Al₃Ga₂Sc [P-4m2, #115] | DFT (PBEsol) | lowest optical phonon at the zone centre (negative if imaginary) 81.72 cm⁻¹
AuRhMg₄ [P4/mmm, #123] | SevenNet-l3i5 (machine-learned potential) (remark: doubtful: it relaxed to a cell whose proportions differ from the given one's by over 8%) | elastic constant C44 42.12 GPa | Poisson's ratio (Hill average) 0.386 | longitudinal speed of sound in a polycrystal 3.974 km/s | transverse speed of sound in a polycrystal 1.714 km/s | elastic Debye temperature 220.3 K